Calculated properties

RbYThTiO6 (P4/nmm) by r²SCAN+rVV10 => ρ_calc 6.40 g cm⁻³, formation energy ΔE_cp relative to the most competing phases 16 meV per atom, cohesion energy 6.93 eV atom⁻¹
Pt7Ag9Ga2 (#156) by DFT (r2SCAN) => ρ_calc 13.59 g cm⁻³, formation energy ΔE_cp relative to the most competing phases 25 meV per atom, cohesion energy 4.16 eV atom⁻¹, density of states at the Fermi level 0.36 per eV per atom
Ac3Bi2 (R-3m) by optB86b-vdW => ρ_calc 8.44 g cm⁻³, formation energy ΔE_cp relative to the most competing phases 185 meV per atom, density of states at the Fermi level 0.54 per eV per atom
HgZn17PdTe18 (#31) by DFT (r2SCAN) => ρ_calc 5.87 g cm⁻³, formation energy ΔE_cp relative to the most competing phases 36 meV per atom
magnesium nitride (#167) by DFT (r2SCAN) => ρ_calc 2.80 g cm⁻³, formation energy ΔE_cp relative to the most competing phases 56 meV per atom, cohesion energy 3.81 eV atom⁻¹; vs measured: Mg3N2 (Ia-3): cohesive energy 442.96 kcal/mol (enthalpy of atomisation at 298.15 K); Mg3N2 (Mn2O3 type, Ia-3): density 2.712 g/cm³
Ce2Lu2O7 (#227) by DFT (r2SCAN) => ρ_calc 8.15 g cm⁻³, formation energy ΔE_cp relative to the most competing phases 139 meV per atom, cohesion energy 6.96 eV atom⁻¹
FeMo2O4 (I41/amd) by r²SCAN+U => ρ_calc 6.07 g cm⁻³, formation energy ΔE_cp relative to the most competing phases -12 meV per atom
RbHf7Nb2N10 (#166) by DFT (r2SCAN) => ρ_calc 11.30 g cm⁻³, formation energy ΔE_cp relative to the most competing phases 74 meV per atom, cohesion energy 6.93 eV atom⁻¹, density of states at the Fermi level 0.25 per eV per atom